Computed values

## the gas-phase reaction SnCl3(NH2) → SnCl2(NH2) + Cl
a collision-limit estimate on PBE0-D3(BJ) results
remark: not checked against measurements
upper bound on log10(k∞/s⁻¹) at 200 °C: -21.1
upper bound on log10(k∞/s⁻¹) at 300 °C: -14.5
upper bound on log10(k∞/s⁻¹) at 400 °C: -9.8

## ZrHfO₄ (space group Cmmm), Au(Zr)
DFT (r2SCAN) results
nearest-neighbour distance dNN of Au (neighbour: O), charge -3: 2.00 Å
Au off-site displacement, q = -3: 1.14 Å

## gas-phase reaction ScCp3 + NH3 → ScCp2(NH2) + CpH
r2SCAN-D4//PBE0-D3(BJ) results
remark: not checked against measurements; the saddle lies below the separated products; the barrier from the reactants' complex may be much higher
ΔH‡ (298 K), one step, relative to separated reactants: 10.7 kJ/mol

## O site occupied by C in a stack of amorphous HfO₂ between two TaN(001) contacts with an extra 4.8 O per nm², at interface 1, 2.0 Å away from the last atomic plane of the electrode, bonded to 2×Hf and 1×Ta, 8.0×10¹³ cm⁻²
hybrid DFT (HSE06) results
remark: one site in one model
Bader charge transfer from defect to electrode, in electrons gained by the electrode: -0.57
net Bader charge of the C atom: -1.74 e

## wurtzite CdS (space group P6₃mc), La(Cd)
DD-RSH-CAM results
remark: this method missed its lab check
highest thermodynamically stable charge state: 1 e
lowest thermodynamically stable charge state: 0.00 e

## TiCl₄⁻ formation from gaseous TiCl₄(CO) by electron-induced dipolar dissociation with loss of CO⁺
B2GP-PLYP-D3(BJ)//ωB97X-D3(BJ) results
remark: not checked against measurements
thermochemical reaction threshold ΔE(0 K): 11.41 eV

## Ga₂O₃ in the amorphous state, Ga atom (with a share of the trapped electrons; neighbours O at 1.93, 1.93 and 1.94 Å; nearest metal Ga at 2.46 Å; 1.14 Å from the defect) at an O vacancy (charge 0; the missing O was bonded to 3 Ga; nearest metals Ga at 1.1 Å, Ga at 1.7 Å, Ga at 2.6 Å, Ga at 3.1 Å and Ga at 3.5 Å)
DFT (r2SCAN) results
remark: a learned potential made the glass
ns(defect) − ns(no defect) within the same atom's sphere: 0.13

## 5-layer stack of MoS2 in AbA BcB CbC BaB AbA stacking, stacking notation starts at the bottom, capitals mark anions
rev-vdW-DF2 results
remark: not checked against measurements
vacuum-aligned VBM (upper-side vacuum): -5.577 eV
conduction-band minimum (CBM) measured from the upper-surface vacuum level: -4.646 eV

## clean (100) surface of TiN, reaction pyrrole → NC4H4* + H* (by N-H scission, with the H going to the surface's N), lateral cell area 1.16 nm², under 10 Pa of gas
transition-state theory on optB88-vdW//r2SCAN+rVV10 results
remark: r2SCAN+rVV10 missed its lab check on sticking probabilities
Arrhenius Ea of the reaction from the adsorbed state at 250 °C: 0.48 eV
log10 of the surface reaction rate constant relative to the adsorbed state, k in s⁻¹, T = 250 °C: 7.9
log kb (base 10, backward reaction, s⁻¹) at 250 °C: 11.0
log10(forward TOF / s⁻¹) at 250 °C, without the back reaction: 2.7

## amorphous indium gallium zinc oxide with an atomic ratio of In:Ga:Zn = 2:1:1, Ga atom (bonded to 5 O; to 4 O without the defect; 3.65 Å from the defect) at an O vacancy holding one H (charge +1; as H on metal; the missing O was bonded to 1 In, 1 Ga and 2 Zn; nearest metals In at 1.9 Å, Zn at 2.0 Å, Zn at 2.1 Å, Ga at 2.2 Å and Ga at 3.6 Å)
HSE06 on r2SCAN geometries results
remark: such values missed their lab check; a learned potential made the glass
NQCC C_Q for Ga-71: -9.5 MHz

## aqueous cleavage of the Si-O bond of Si(C3H7)(OH)2-OSiH3 (a cluster model of a low-k film or a silane's monolayer) by water (helped by H3PO4), associative pathway, 3 additional explicit waters, etchant concentration 1 mol/L
PBE0-D3(BJ)/SMD//B3LYP-D4 results
remark: this method missed its lab check
Gibbs free energy of association of the separated reactants into the reactant complex at 25 °C: 24.5 kJ/mol
free energy of the Si–O bond-forming transition state TS1 relative to the isolated reactants at 25 °C: 87.7 kJ/mol
ΔG of the adduct intermediate with respect to the separate reactants at 25 °C: 75.4 kJ/mol
Gibbs free energy of TS2 (Si–O bond cleavage with 2 H transfers) relative to the separated reactants at 25 °C: 91.4 kJ/mol
free energy of the product complex with respect to the isolated reactants at 25 °C: 35.7 kJ/mol

## shorted metal-ferroelectric-metal structure of Pca2_1 Hf₀.₅Zr₀.₅O₂(001) with O-terminated IrO₂(100) as top and bottom electrodes, 8 cation planes thick, ordered alloy, rutile IrO2 strained to fit the film, abrupt single-domain model, polarization counted from cubic fluorite, polarized from bottom to top, with one O vacancy in the outermost layer at the bottom interface, one per 79 Å², neutral cell
PBEsol with a finer k-mesh on r2SCAN+rVV10 geometries results
remark: not checked against measurements; includes a change in the film far from the defect; the film became distorted at an interface
uncorrected vacancy formation energy referenced to O₂ at 0 K: 2.48 eV